AgC6F5 [Cmcm], B replacing C (B_C) (site 1 of 4), B doping level: 8.33% by rev-vdW-DF2 (remark: doubtful: the moment doesn't fit the electron count, so bands are partly filled on this k-mesh) => M_tot per cell 0.859 μB, largest atomic spin magnetic moment 0.131 μB
rubidium sodium phosphide Rb2NaP [P63/mmc], neutral missing Na atom (v_Na), supercell size: 32 atoms by DFT-LDA => M_tot per cell 1 μB, largest atomic spin magnetic moment 0.260 μB
Cd2Zn2S3Se [Fmm2], As substituting for S (site 2 of 2), 1 in 12 by r2SCAN meta-GGA => M_tot per cell 1 μB, largest atomic spin magnetic moment 0.327 μB
Na2LaTlI6 [R3], neutral Na vacancy (site 2 of 2), 30-atom cell by MS0 => M_tot per cell 1.012 μB, largest atomic spin magnetic moment 0.193 μB
Ca3Mn2O7 [Cmc21], Al substituting for Mn, 25% Al by r²SCAN+rVV10 (remark: not the ground state) => M_tot per cell 8 μB, largest atomic spin magnetic moment 2.549 μB
thallium cobalt chloride Tl3CoCl5 [I4/mcm], Cd replacing Tl (Cd_Tl) (8-fold site), on 1 of 12 sublattice sites by DFT (PBEsol) (remark: doubtful: it relaxed to a cell whose proportions differ from the given one's by over 8%) => M_tot per cell 11 μB, largest atomic spin magnetic moment 2.241 μB
silver manganese vanadium selenide Ag3Mn3VSe8 [R-3m], neutral missing Se atom (Va_Se) (6-fold site), supercell size: 30 atoms by HSEsol => M_tot per cell 28 μB, largest atomic spin magnetic moment 4.351 μB
SrSbO2Cl [Cmcm], neutral Sb-on-Sr antisite, 30-atom cell by DFT (PBEsol) => M_tot per cell 0.999 μB, largest atomic spin magnetic moment 0.235 μB